[DFT (PBEsol)] NbVBr6 (space group Fm-3m), at 1 GPa: calculated bandgap = 0.00 eV
[r2SCAN meta-GGA] monoclinic K₂PbCd₂Te₄ (space group C2/m), +2% uniaxial strain along [100]: E_strain = 1.522 meV/atom, longitudinal stress in uniaxial tension (+) or compression (−) = 0.735 GPa
[HSE06 hybrid DFT] tetragonal CaPbMo₂O₈ (space group I4̄): calculated minimum direct band gap = 4.108 eV, directionally averaged hole effective mass (harmonic mean) = 1.766 m₀, median energy of optical transitions = 8.332 eV
[HSE06 hybrid DFT] tetragonal perovskite strontium zirconium oxide, at 3 GPa: calculated minimum direct band gap = 5.382 eV